DFT results

| compound | space group | functional | remark | result |
|---|---|---|---|---|
| SrMgBiH | P4/nmm | HSE06 | - | electron band mass 0.32 m_0 |
| LaLi5F8 | I-4m2 | SevenNet-l3i5 (machine-learned potential) | without LO-TO splitting | ω_max(Γ) 520 1/cm |
| MoAg2Cu | I4/mmm | PBEsol | - | incompressibility 170 GPa |
| ScAl₄P₅ | I-4 | HSE06 | - | calculated energy band gap 2.5 eV |